O_i in MgSn(BO3)2 [R-3] was studied in r2SCAN with HSE06 band edges (remark: further charges may be stable), where its double donor level (+/2+) above Ev equals 0.14 eV, its double donor level (+/2+) below Ec equals 5.70 eV, its donor level (0/+) above Ev equals 1.02 eV, its donor level (0/+) below Ec equals 4.82 eV, its transition level (2−/0) above Ev equals 3.63 eV and its transition level (2−/0) below Ec equals 2.21 eV.